Computed values

Calculations on Tl2Sr(SeO4)2 (space group R-3m) with r²SCAN yield a volume of 16.4 Å³/atom.
With r²SCAN, we obtain for Cu3NbO4 (space group I-42m) a volume of 12.3 Å³/atom.